Calculated properties

Compound & Symmetry & Functional & Remark & Total magnetic moment per atom [μB/atom] \\
\hline
BiK$_{5}$O$_{5}$ & C2/m, no. 12 & r2SCAN & - & 0.00 \\
MgNi2P2 & I4/mmm & r2SCAN & - & 0.00 \\
CsF$_{3}$Ge & R3m, no. 160 & PBE & - & 0.00 \\
H$_{3}$PdRh & R3m, no. 160 & PBEsol & - & 0.00 \\
CaSn2Cl6 & P3 & optB86b-vdW & - & 0.00 \\
AlGeO$_{6}$Sb & P312, no. 149 & r2SCAN & - & 0.00 \\
CaFe$_{2}$Ge$_{2}$ & I4/mmm, no. 139 & r2SCAN & - & 0.00 \\
I$_{4}$S$_{4}$Se$_{5}$V$_{4}$ & P4/nmm, no. 129 & r²SCAN+D4 & - & 0.00 \\
Ba$_{3}$O$_{6}$Tm$_{2}$ & R-3m, no. 166 & r2SCAN & 4f moments left out & 0.00 \\
Os2Be & Pnma & r2SCAN & - & 0.00 \\
BiNi$_{2}$ScY$_{4}$ & I4/mcm, no. 140 & PBE & - & 0.00 \\
AsNi$_{2}$Si & P2$_{1}$/m, no. 11 & PBE & - & 0.00 \\